DFT results

TiNbMo5 (Fmm2, No. 42) / r²SCAN / unit-cell parameter a: 3.166 Å / lattice parameter b: 4.530 Å / c-axis lattice parameter: 31.35 Å
Hf2Al5Ga (C222) / BEEF-vdW / reflectance at 589 nm: 56.13 % / optical constant n at 589 nm: 5.308 / 589 nm extinction coefficient: 2.934 / optical constant n at 193 nm: 0.837 / 193 nm extinction coefficient: 2.783
MgYAu4Al2 (R-3m, No. 166), neutral Al monovacancy, calculated in a cell of 32 atoms / SCAN+rVV10 / electronic density of states near the Fermi level (within about 0.4 eV): 0.353 states/eV per atom
SrAuP (P-6m2, No. 187) / PBEsol+D3(BJ) / electronic density of states near the Fermi level (within about 0.4 eV): 0.251 states/eV per atom
SrIn2N2 (P63/mmc) / GGA-PBEsol / me*: 0.07 m_e
Pd5Ni (P4/mmm), (101) surface, 10.6 Å film / HSE (remark: doubtful: it includes the strain energy of another functional's geometry) / specific surface energy: 1.3 J m⁻²
AgAl3In2Se8 (P-4, No. 81) / r²SCAN / bulk modulus B: 34 GPa
Po (R-3m), (11-20) surface, 11.9 Å film / GGA-PBEsol (remark: doubtful) / electronic density of states near the Fermi level (within about 0.2 eV): 0.489 states/eV per atom
Bi2Sb2Se3Te3, neutral Sb antisite on the Te site (6-fold site) in a sheet, calculated in a cell of 20 atoms / HSE / electron affinity (EA): 5.0 eV
Sr4CaS5(100) slab (I4/mmm, No. 139), thickness t = 8.4 Å / GGA-PBEsol / calculated direct band gap: 2.307 eV
CaSnTeO6(11-20) slab (P312, No. 149), thickness t = 5.3 Å / r²SCAN / electron affinity (EA): 5.2 eV
FrRbMnF6 (F-43m), (110) surface, 9.4 Å film / HSE / electron affinity (EA): 3.8 eV
RuRh, slab cut parallel to the (10-11) plane, t_film ≈ 9 Å, surface ∥ parent {20-21}_hex, Co replacing the outermost Rh / GGA-PBEsol / WF: 4.7 eV
HfSn2S2Se4, two-dimensional crystal / vdW-DF3-opt1 / valence band maximum below the vacuum level: 6.1 eV
InGa7P5As3 (Pm, No. 6) / r²SCAN / unit-cell parameter a: 6.843 Å / lattice parameter b: 3.952 Å / c-axis lattice parameter: 13.11 Å
Ti2PtPdIn2 (P-6m2), Pb substituting for In (next to 3 Pd, 2 Pt and 6 Ti), 1 in 12 / GGA-PBEsol / electronic density of states near the Fermi level (within about 0.4 eV): 0.755 states/eV per atom
MnAuO3 (P21/m, No. 11) / GGA-PBEsol (remark: not the ground state; doubtful: it relaxed to a cell whose proportions differ from the given one's by over 8%) / calculated ε(lowest unoccupied) − ε(highest occupied): 0.000 eV
Y3Ge2 (P4/mbm), (100) surface, 3.8 Å film / GAM (remark: doubtful: it includes the strain energy of another functional's geometry) / specific surface energy: 1.4 J m⁻²
La2PdZn (P21/m, No. 11), neutral La monovacancy (next to 3 Pd and 4 Zn), relative to the pure elements, supercell of 32 atoms / PET-OMat-S (machine-learned potential) / formation energy E_f: 1.9 eV
ZrAu2Ga (Fm-3m), (110) surface, 9.3 Å film / r²SCAN / electronic density of states near the Fermi level (within about 0.2 eV): 0.652 states/eV per atom
CaLa2CrO6 (R-3, No. 148) / LDA / electronic density of states near the Fermi level (within about 0.4 eV): 0.370 states/eV per atom / spin polarisation of the electronic states near the Fermi level: 100 % / largest local magnetic moment (spin contribution): 2.006 μB
Hf2ZrTi2S10 (P-3m1), neutral S vacancy (site 3 of 5), 45-atom cell, from the pure elements / rVV10 / formation energy E_f: 4.0 eV
MgSnF6(11-20) slab (R-3, No. 148), thickness t = 10.6 Å / GGA-PBEsol / specific surface energy: 0.7 J m⁻²
ScPb2BiO6(010) slab (P21/c, No. 14), thickness t = 5.8 Å / GGA-PBEsol / valence band maximum below the vacuum level: 5.3 eV